First-principles data

| Formula | Space group | Case | Method | Remark | Work function Φ [eV] |
|---|---|---|---|---|---|
| AgCuIn4 | I422 | (100) surface, 6.9 Å film | PBE | - | 4.00 |
| ReWS4 | Pm, no. 6 | 2D sheet, 1 layer | PBE+D3(BJ) | - | 4.34 |
| TaSn3Se8 | - | Nb_Sn center (site 1 of 2) in a sheet, 1 in 6 | PBEsol | - | 5.39 |
| SrHfTe6 | Amm2 | sheet, 2 layers | PBE+D3(BJ) | doubtful | 4.39 |
| Ru2Rh | Cmcm | (001) surface, 8.5 Å film | PBEsol | - | 5.22 |
| germanium(IV) selenide | - | 2D sheet | PBE | - | 5.64 |
| VReB4(11-20) surface | P-6m2, no. 187 | 4.3 Å film | PBEsol | - | 4.78 |
| LiBi2 | Cmcm | (010) surface, 7.6 Å film | rVV10 | - | 4.23 |